First-principles data

Ti6NiS2 (space group P-62m)
functional: PET-OMat-S (machine-learned potential)
wavenumber of the lowest-lying optical phonon at the Brillouin zone centre (negative if imaginary): 138.0 cm^-1

Al2CS (space group P-4m2)
functional: PET-OMat-S (machine-learned potential)
wavenumber of the lowest-lying optical phonon at the Brillouin zone centre (negative if imaginary): 218.9 cm^-1

NbRh4Al (space group F-43m)
functional: HSE
wavenumber of the lowest-lying optical phonon at the Brillouin zone centre (negative if imaginary): -145.7 cm^-1

ThBi (space group P63/mmc)
functional: r2SCAN+SOC
wavenumber of the lowest-lying optical phonon at the Brillouin zone centre (negative if imaginary): 80.89 cm^-1

Ti4CdSb (space group P-6m2)
functional: SevenNet-l3i5 (machine-learned potential)
wavenumber of the lowest-lying optical phonon at the Brillouin zone centre (negative if imaginary): 32.08 cm^-1

HfTiCSi (space group Pm)
functional: PET-OMAD-S (machine-learned potential)
wavenumber of the lowest-lying optical phonon at the Brillouin zone centre (negative if imaginary): 123.0 cm^-1

Ag2Cu3 (space group I4/mmm)
functional: PET-MAD-S 1.6 (machine-learned potential)
wavenumber of the lowest-lying optical phonon at the Brillouin zone centre (negative if imaginary): 79.43 cm^-1

ScPdLiAl (space group I-4m2)
functional: GGA-PBEsol
wavenumber of the lowest-lying optical phonon at the Brillouin zone centre (negative if imaginary): 160.6 cm^-1

P2O2Te (space group I4/mmm)
functional: GGA-PBEsol
wavenumber of the lowest-lying optical phonon at the Brillouin zone centre (negative if imaginary): -382.1 cm^-1

UNi4Al (space group F-43m), +3% biaxial strain in the (001) plane
functional: GGA-PBEsol
wavenumber of the lowest-lying optical phonon at the Brillouin zone centre (negative if imaginary): -53.42 cm^-1

HgBiP (space group R3m)
functional: HSE
remark: doubtful: it relaxed to a cell whose proportions differ from the given one's by over 8%
wavenumber of the lowest-lying optical phonon at the Brillouin zone centre (negative if imaginary): 16.35 cm^-1

PdAgSn6 (space group R-3)
functional: GGA-PBEsol
wavenumber of the lowest-lying optical phonon at the Brillouin zone centre (negative if imaginary): 27.94 cm^-1